DFT results

* 1T-TiS2 (P-3m1), +4.5% shear strain between [1-100] and [11-20]: DFT-r2SCAN density of states N(E) averaged over approximately E<sub>F</sub> ± 0.2 eV 0.081 states/eV per atom